{"formula": "MgS2 (11-20)", "sg": "R-3m, No. 166", "case": "3.9 Å slab", "xc": "DFT-HSE06", "computed VBM–CBM gap [eV]": 2.85}
{"formula": "Pb3Cd2Se5", "sg": "C2/m", "case": "(010) surface, 9.0 Å film", "xc": "DFT-PBEsol", "computed VBM–CBM gap [eV]": 0.86}
{"formula": "Cd3Se2Te", "sg": "Cmc21", "case": "(110) surface, 8.7 Å film", "xc": "HSE06@PBE", "computed VBM–CBM gap [eV]": 2.20}
{"formula": "Pt", "sg": "Cmcm", "xc": "DFT-PBEsol", "computed VBM–CBM gap [eV]": 0.00, "lab value": "Pt (phase not stated): band gap = 0 eV (a metal, no gap)"}
{"formula": "Fe2KS3", "sg": "Cmcm, No. 63", "xc": "DFT-PBEsol", "remark": "doubtful", "computed VBM–CBM gap [eV]": 0.00}
{"formula": "HfTeS", "case": "sheet", "xc": "revPBE", "computed VBM–CBM gap [eV]": 0.00}
{"formula": "Ta", "case": "(001) film, about 10 Å thick, with Au for the outermost Ta", "xc": "DFT-PBEsol", "computed VBM–CBM gap [eV]": 0.00}
{"formula": "GeTiO3", "sg": "R-3, No. 148", "case": "two-dimensional structure, 1 monolayer", "xc": "DFT-HSE06", "computed VBM–CBM gap [eV]": 2.88}